DFT results

## an O vacancy near the interface of SiO2 on 4H-SiC(1-100), 5.5 Å into the amorphous SiO2 from interface 2, at a site bonded to 2 Si
HSE06 hybrid DFT results
remark: one site in one model; shallow levels aren't counted
stable charge with the Fermi level at the VBM of 4H-SiC: 2 e
stable charge with the Fermi level at the CBM of 4H-SiC: 0.00 e